DFT-HSE06 gives the point defect Ag$_{\mathrm{Si}}$ in α-quartz SiO$_{2}$ in P3$_{2}$21 (charge -2, spin 1/2, about C2 symmetry, nucleus: O with 2 Si at 1.62 to 1.65 Å, 4.43 Å from the atom with the most spin, mean of 2 alike) a ¹⁷O principal hyperfine coupling constant (smallest in magnitude) of -0.02 MHz, a ¹⁷O HFC principal value A$_{ii}$ (second largest in magnitude) of -0.09 MHz, a ¹⁷O principal hyperfine coupling constant (largest in magnitude) of -5.24 MHz and a core-polarisation term of the isotropic ¹⁷O HFCC of 1.32 MHz.

DFT-HSE06 predicts that the point defect Si$_{\mathrm{Hf}}$ in Hf1 O2 in Pca2$_{1}$ (charge +1, spin 1/2, about C1 symmetry, nucleus: O with 3 Hf at 2.00 to 2.22 Å, 2.84 Å from the atom with the most spin) (remark: the electron may be partly the host's own) has a ¹⁷O principal hyperfine coupling constant (smallest in magnitude) of -0.71 MHz, a ¹⁷O HFC principal value A$_{ii}$ (second largest in magnitude) of -0.81 MHz, a ¹⁷O principal hyperfine coupling constant (largest in magnitude) of -15.0 MHz and a core-polarisation term of the isotropic ¹⁷O HFCC of 3.81 MHz.